Calculated properties

Q: What does r2SCAN+rVV10 give for C₁₆H₈F₄I₂N₂O₂ (P1̄)?
A: The occupation n_2p per N atom is 2.1, the occupied N 2p band centre relative to the VBM is -6.95 eV, the occupation n_5p per I atom is 4.8, the occupied I 5p band centre relative to the VBM is -2.25 eV, the occupation n_2p per F atom is 5.2 and the occupied F 2p band centre relative to the VBM is -7.04 eV.

Task: estimate the DFT (r2SCAN) result for MoFeSi (F4̄3m).
Answer: Drude plasma energy ħΩ_p 0.70 eV, root-mean-square Fermi velocity 2.83 ×10⁵ m/s and figure of merit ρ_0λ 382 ×10⁻¹⁶ Ω m²

Q: What does DFT (r2SCAN) give for Pd₂InSi (Pmmn)?
A: The real part of the dielectric constant at a wavelength of 633 nm is -1.4 and the imaginary part of the dielectric constant at a wavelength of 633 nm is 15.

Task: estimate the DFT (r2SCAN) result for MgPtO₃ (R3c).
Answer: principal component of the electric field gradient at the magnesium site 0.90 ×10²¹ V/m², Mg-site field-gradient asymmetry parameter 0.00, absolute value of the nuclear quadrupole coupling constant of magnesium 4.35 MHz, maximum magnesium nuclear quadrupole resonance (NQR) frequency 1.31 MHz, principal component of the electric field gradient at the oxygen site 14.4 ×10²¹ V/m² and O-site field-gradient asymmetry parameter 0.73

Q: What does hybrid DFT (HSE06) give for Cs₄InSbCl₁₂ (P4/mmm)?
A: The theoretical energy gap is 2.13 eV.

Task: estimate the DFT (r2SCAN) result for Sr2Pt3Al9 (C2/c).
Answer: occupation n_5d per Pt atom 9.0, barycentre of the filled part of the Pt 5d band referenced to the Fermi energy -4.38 eV, occupation n_3p per Al atom 2.3 and barycentre of the filled part of the Al 3p band referenced to the Fermi energy -3.51 eV

Task: estimate the DFT (r2SCAN) result for Ca₂Co₂Sn₂C (C2/m).
Answer: (ρλ)_max (worst transport axis) 67.1 ×10⁻¹⁶ Ω m²

Task: estimate the DFT (r2SCAN) result for ordered CuTe₀.₅S₀.₅ (R3m).
Answer: total DOS at the Fermi energy calculated with SOC 0.81 per eV per atom